First-principles data

With DFT-r2SCAN, we obtain for NASICON-type AgZr$_{2}$(PO$_{4}$)$_{3}$ an electron DOS effective mass of 3.9 m₀, a N$_{c}$ at 300 K of 1.9e+20 per cm³, an energy difference between the first and second conduction bands of 0.00 eV, an effective mass of holes of 4.6 m₀, a valence-band density-of-states effective mass of 7.6 m₀ and a N$_{V}$ (300 K) of 5.3e+20 per cm³.